AgPdSc (I4mm, tetragonal)
functional: GGA-PBEsol
lowest ω<sub>opt</sub>(Γ) (< 0 if imaginary): 127.3 1/cm

iron(II,III) oxide (Amm2, orthorhombic), Ni dopant on a Fe site (NiFe) (site 1 of 2), 1 in every 18 substituted
functional: r²SCAN
density of states N(E) averaged over approximately E<sub>F</sub> ± 0.4 eV: 0.254 states/eV per atom
spin polarization near the Fermi level: -1.41 %
net magnetic moment of the simulation cell (spin only): 2 μB
maximum spin magnetic moment on a single atom: 3.909 μB

MoW<sub>2</sub>Ta (110) (P4mm, tetragonal), thickness t = 9.0 Å
functional: r²SCAN+D3(BJ)-ATM
surface energy per unit area: 3.52 J/m²

Mo<sub>2</sub>WNbSi<sub>8</sub> (I4/mmm, tetragonal), neutral Si vacancy (VSi) (next to 1 Mo, 2 Nb, 5 Si and 2 W), 24-atom host supercell
functional: r²SCAN
mean outward displacement of first-shell atoms from the defect site: -0.001 Å
largest host-atom relaxation distance: 0.106 Å

Mo<sub>6</sub>Nb<sub>5</sub>Ti (Immm, orthorhombic), neutral Mo vacancy (VMo) (next to 6 Nb and 2 Ti), 24-atom host supercell
functional: HSE06
density of states N(E) averaged over approximately E<sub>F</sub> ± 0.4 eV: 0.782 states/eV per atom

Ir3PtAl4 (P4/mmm)
functional: r²SCAN+SOC
computed energy gap: 0.00 eV

NiMoP (001) (Pnma, orthorhombic), thickness t = 10.4 Å
functional: HSE06
remark: doubtful: it includes the strain energy of another functional's geometry
surface energy per unit area: 2.12 J/m²

SrBa<sub>2</sub>Br<sub>6</sub> (P31m, trigonal)
functional: HSE06
computed width of the largest electronic gap close to E<sub>F</sub>: 4.810 eV
computed HOMO-LUMO energy gap ΔE<sub>HL</sub>: 4.810 eV

RhTi<sub>2</sub> (I4/mmm, tetragonal)
functional: MS-PBEl
density of states N(E) averaged over approximately E<sub>F</sub> ± 0.4 eV: 0.569 states/eV per atom

Ba3HfFe2O9 (P-3m1), neutral O vacancy (next to 2 Fe), 30-atom cell, from the pure elements
functional: HSE06
remark: doubtful: it includes the strain energy of another functional's geometry
defect formation energy: -0.23 eV

ordered InAs<sub>0.4</sub>Sb<sub>0.6</sub> (11-20) (R-3m, rhombohedral), thickness t = 8.2 Å
functional: HSE06
E<sub>vac</sub> − E<sub>F</sub>: 4.65 eV

Ta<sub>3</sub>Zr<sub>2</sub>C<sub>5</sub> (I4/mmm, tetragonal), neutral Ta vacancy (VTa) (site 1 of 2), 50 atoms per supercell, pure elements as reference
functional: GGA-PBEsol
defect formation energy: 5.33 eV

GaInBa<sub>2</sub>O<sub>5</sub> (Ima2, orthorhombic)
functional: GGA-PBEsol
formation energy from the elements: -2.33 eV/atom

AuLa<sub>2</sub>Ge (P2<sub>1</sub>/m, monoclinic), neutral Ar interstitial (Ar<sub>i</sub>), 32-atom host supercell
functional: HISS
density of states N(E) averaged over approximately E<sub>F</sub> ± 0.4 eV: 0.684 states/eV per atom

ZnMn<sub>2</sub>C (11-20) (R-3m, rhombohedral), thickness t = 5.6 Å
functional: PBEsol+DMFT
maximum long-time d-shell magnetic moment in the paramagnetic phase: 2.876 μB
largest equal-time local magnetic moment of any d shell: 3.172 μB

IrPd3As8 (R-3)
functional: HISS
computed energy gap: 0.00 eV